Calculated properties

| Crystal | Symmetry | Functional | Remark | Result | experiment |
|---|---|---|---|---|---|
| GaAsO₄ | P2₁/c | r2SCAN+rVV10 with independent particles and HSE06's gap, where absorption reaches 1 per μm | 0.71 eV above the gap | photon energy at which absorption reaches 1 per μm 3.92 eV | - |
| B2 CuSc | - | GGA-PBEsol | - | theoretical band gap 0.00 eV | band gap = 0 eV (CsCl type, a metal, no gap) |
| Ni₂Si₃P₅ | Imm2 | r2SCAN, at 300 K with vibrations | - | volume at 300 K with vibrations by r2SCAN 17.09 Å³ per atom | - |
| BeRh₂Hf | Fm3̄m | r²SCAN | - | formation energy -0.84 eV/atom | - |
| Ge₇SiAs₈Se₈ | Fdd2 | r²SCAN | - | electronic permittivity 8.60 | - |
| Hg₃IrTm₄ | Cmmm | r²SCAN | - | density 13.41 g/cm³; energy above competing phases -13 meV/atom; states at Fermi level 0.50 per eV per atom | - |
| SnIn₂MgP₄ | Pmn2₁ | r2SCAN+rVV10 | - | density 4.10 g/cm³; energy above competing phases 3 meV/atom; cohesive energy 3.47 eV/atom | - |
| Al₃BeSc₃Ge₂ | P6̄2m | r²SCAN | - | volume 16.9 Å³/atom | - |
| NiCoSiP | Pmc2₁ | r²SCAN | - | phonon-limited resistivity at 300 K 19.8 μΩ cm | - |
| Mo2ReTc | P42/mmc | r²SCAN | - | density 13.00 g/cm³; energy above competing phases 46 meV/atom; cohesive energy 6.23 eV/atom; states at Fermi level 0.94 per eV per atom | - |
| Fe₃Cr₂B₄ | Immm | a learned potential, quasi-harmonic to first order, on a structure that the potential relaxed and DFT didn't | - | mean linear thermal expansion at 300 K by a learned potential 5.9 10⁻⁶/K; mean linear thermal expansion from 300 to 1000 K by a learned potential 7.4 10⁻⁶/K; mean Grüneisen parameter at 300 K by a learned potential 1.08; thermal pressure coefficient at 300 K by a learned potential 3.65 MPa/K; thermal expansion along a at 300 K by a learned potential 5.3 10⁻⁶/K; thermal expansion along b at 300 K by a learned potential 8.5 10⁻⁶/K | - |
| TiSe₃ | P2₁/m | r2SCAN+D4 | - | volume 22.0 Å³/atom | - |